r²SCAN gives tantalum trialuminide (I4/mmm, #139) (D022 structure, in hydrostatic tension) a triaxial stiffness 3B (3 times the bulk modulus of elasticity) of 430 GPa.